DFT results

RuPtO4 in Cmmm, +2.4% biaxial strain in the (001) plane by DFT-r2SCAN -> average volume per atom 11.0 Å3/atom
AgSbS in C2/m, P = 3 GPa by revTPSS -> average volume per atom 21.6 Å3/atom